Simulation summary

Task: estimate the DD-PBE0 on HSE06 geometries result for Fe_i in germanium (at the measured lattice, charge +1, spin 3/2, about C3v symmetry, nucleus: Ge with 4 Ge at 2.44 to 2.45 Å, 4.73 Å from the atom with the most spin, mean of 3 alike) (remark: the isotropic part lacks core polarization).
Answer: a_iso(⁷³Ge) -1.32 MHz and ⁷³Ge axial hyperfine parameter b (defined by A∥ = a + 2b) -0.12 MHz

Q: What does HSE06 give for Ga_Si–Ga_Si in zinc-blende GeSi (an ordered alloy, charge -1, spin 1/2, about C2v symmetry, nucleus: Ge with 3 Si at 2.39 to 2.40 Å and 1 Ga at 2.45 Å, 3.92 Å from the atom with the most spin, mean of 2 alike) (remark: the cell is far too small for this state; the isotropic part lacks core polarization)?
A: The a_iso(⁷³Ge) is -8.17 MHz and the ⁷³Ge axial hyperfine parameter b (defined by A∥ = a + 2b) is -3.68 MHz.

Q: What does PBEsol on HSE06 geometries give for Cr on Ge's site in rutile GeO2 (P42/mnm) (charge 0, spin 1, about D2h symmetry, nucleus: Ge with 6 O at 1.87 to 1.91 Å, 3.43 Å from the atom with the most spin, mean of 4 alike) (remark: the isotropic part lacks core polarization)?
A: The a_iso(⁷³Ge) is -2.54 MHz and the ⁷³Ge axial hyperfine parameter b (defined by A∥ = a + 2b) is -0.15 MHz.